First-principles data

Q: What does MACE-MPA-0 (machine-learned potential) give for the (010) surface of monoclinic ZrO2 (P21/c) (10.4 Å film)?
A: The surface energy is 2.1 J/m2.
Measurements on ZrO2 (monoclinic, P21/c) find a mean surface energy of 3.4 J/m² (surface enthalpy, anhydrous surface, averaged over facets, calorimetry on nanoparticles).

Q: What does DFT (PBE) give for the (0001) surface of GaAlO3 (R-3) (8.9 Å film)?
A: The surface energy is 0.9 J/m2.

Q: What does DFT (PBE) give for the CdZn₄S₅(100) surface (I4̄m2) (d_slab = 7.8 Å)?
A: The surface energy is 0.4 J/m2.

Q: What does DFT (PBEsol) give for the (100) surface of TiRuO4 (Cmmm) (6.4 Å film)?
A: The surface energy is 0.9 J/m2.

Q: What does DFT (PBEsol) give for the tetragonal CuZr₂(110) surface (d_slab = 4.5 Å)?
A: The surface energy is 1.8 J/m2.

Q: What does DFT (r2SCAN) give for the TiIrSi₂(001) surface (P2₁/m) (d_slab = 12.0 Å)?
A: The surface energy is 1.9 J/m2.

Q: What does DFT (PBEsol) give for the ScGa(110) surface (Pm3̄m) (d_slab = 4.7 Å) (remark: doubtful: it includes the strain energy of another functional's geometry)?
A: The surface energy is 1.3 J/m2.

Task: estimate the WC result for the rutile-type zinc fluoride(110) surface (d_slab = 6.7 Å).
Answer: surface energy 0.5 J/m2

Q: What does DFT (PBEsol) give for the IrCuGe₂(010) surface (Pnnm) (d_slab = 6.6 Å)?
A: The surface energy is 1.4 J/m2.

Task: estimate the PET-OMat-S (machine-learned potential) result for the HfMoN₂(112̄0) surface (P6̄m2) (d_slab = 7.2 Å).
Answer: surface energy 1.4 J/m2

Task: estimate the DFT (PBE) result for the TaW₂Si₆(001) surface (Fmmm) (d_slab = 6.9 Å).
Answer: surface energy 2.2 J/m2

Q: What does DFT (r2SCAN) give for the Co₂Ni(0001) surface (P3̄m1) (d_slab = 6.0 Å) (remark: doubtful: it includes the strain energy of another functional's geometry)?
A: The surface energy is 2.5 J/m2.

Q: What does SevenNet-0 (machine-learned potential) give for the (001) surface of Co (Fm-3m) (6.9 Å film)?
A: The surface energy is 2.3 J/m2.
In the lab, Co (Fm-3m) shows a mean surface energy of 2.282 J/m² (high temperature, near melting point).

Q: What does DFT-LDA give for the InGaSbAs(112̄0) surface (R3m) (d_slab = 8.6 Å) (remark: doubtful: it includes the strain energy of another functional's geometry)?
A: The surface energy is 0.6 J/m2.

Task: estimate the PBE+D4 result for the (100) surface of beta-Ga2O3 (C2/m) (18.2 Å film) (remark: doubtful: it includes the strain energy of another functional's geometry).
Answer: surface energy 0.9 J/m2

Q: What does PET-MAD-S 1.6 (machine-learned potential) give for the SnSeS(110) surface (Imma) (d_slab = 10.8 Å)?
A: The surface energy is 0.4 J/m2.

Task: estimate the r2SCAN+rVV10 result for the Pt₂GeSi(100) surface (Pmma) (d_slab = 7.4 Å) (remark: doubtful: it includes the strain energy of another functional's geometry).
Answer: surface energy 1.0 J/m2

Q: What does DFT (r2SCAN) give for the Al₂PAs(112̄0) surface (R3m) (d_slab = 5.9 Å) (remark: doubtful: it includes the strain energy of another functional's geometry)?
A: The surface energy is 1.0 J/m2.

Q: What does WC give for the delta-tungsten mononitride(112̄0) surface (d_slab = 10.0 Å) (remark: doubtful: it includes the strain energy of another functional's geometry)?
A: The surface energy is 2.0 J/m2.

Q: What does DFT (r2SCAN) give for the (11-20) surface of NiAuCu2In2 (P3m1) (6.6 Å film) (remark: doubtful: it includes the strain energy of another functional's geometry)?
A: The surface energy is 1.0 J/m2.

Q: What does DFT (r2SCAN) give for the Nb₃TiO₈(010) surface (Cmmm) (d_slab = 6.9 Å)?
A: The surface energy is 0.9 J/m2.

Q: What does DFT (PBEsol) give for the AgCuAl₂(110) surface (Pmmm) (d_slab = 6.1 Å)?
A: The surface energy is 1.1 J/m2.

Task: estimate the DFT (r2SCAN) result for the (111) surface of AuGa2 (Fm-3m) (10.5 Å film) (remark: doubtful: it includes the strain energy of another functional's geometry).
Answer: surface energy 0.8 J/m2

Q: What does PET-MAD-S 1.6 (machine-learned potential) give for the PtPdAuIn(110) surface (Pmm2) (d_slab = 7.1 Å)?
A: The surface energy is 1.1 J/m2.